First-principles data

| crystal | case | method | remark | result |
|---|---|---|---|---|
| GaN | complex of a Ga vacancy and a Mn atom occupying a Ga lattice site, total spin moment of 5 μB in the 0 charge state and 4 μB in the -1 charge state | HISS | the spin is unsure; other motions may carry the capture; such barriers missed their lab check, and real ones can be far lower | Marcus-theory energy barrier to electron capture, initial charge 0 0.77 eV |
| AsH3 adsorbed on F-terminated Si(100)-(2×1) with one F per dimer atom | intact molecule, surface coverage 0.85 nm^-2 | ωB97M-V//r²SCAN+rVV10 | not checked against measurements | ΔE_ads (negative means binding) -0.32 eV |
| gaseous W(CO)(PH3)⁺ | sextet, cation of: carbonyl(phosphine)tungsten | ωB97M-V//ωB97X-D3(BJ) | the doublet is spin-contaminated, so the true gap may differ much | doublet–sextet electronic energy gap, E(doublet) − E(sextet) 0.80 eV |
| decomposition of surface-bound BHOH to surface-bound BOH and hydrogen adatom on Mo(110) | - | RPBE//rev-vdW-DF2 | not checked against measurements | reaction energy E_rxn, non-interacting separate adsorbates -0.14 eV |
| a-InGaZnO (In:Ga:Zn = 10:1:1) | O atom (of a hydroxyl; neighbours Zn at 2.08 Å (which has 4 O), In at 2.18 Å (5 O), In at 2.35 Å (6 O); H at 0.985 Å; 0.99 Å from the defect) at interstitial H (charge +1; as a hydroxyl; nearest metals In at 2.5 Å, In at 2.7 Å, Zn at 2.7 Å, In at 2.9 Å and In at 3.1 Å) | r2SCAN | not checked against measurements; a learned potential made the glass; without the cell's charged background, about 0.2 eV higher per unit of positive charge; with the core hole its sign may differ | ΔEB(O 1s, initial state) with respect to the pristine-film O average 1.07 eV; initial-state ΔBE(O 1s) vs. the same atom without the defect 1.57 eV |
| P42/nmc-phase HfO2 with 1.56% O-site vacancies left uncompensated | σ = 0, Hf32O63 supercell | HSE06 | not checked against measurements | average ion-clamped dielectric constant ε∞ 4.60 |
| missing O atom near the interface of amorphous Al2O3 with amorphous InGaZnO4 | 6.6 Å deep in a-InGaZnO4, measured from interface 2 | TASK | one site in one model; a metastable level in HSE06; the glass itself may hold the carrier; includes a wider rearrangement of the stack; a lower structure may be missing; the same calculation in HSE06 missed its lab check | Et − Ev (+2/+1), a-InGaZnO4 2.42 eV |
| gaseous SiH(NEt2) | name: (diethylamido)hydridosilicon | r²SCAN-D4//ωB97X-D3(BJ) | not checked against measurements; more diffuse functions might bind the anion more | electron affinity (adiabatic) 0.29 eV; anion vertical detachment energy 0.33 eV |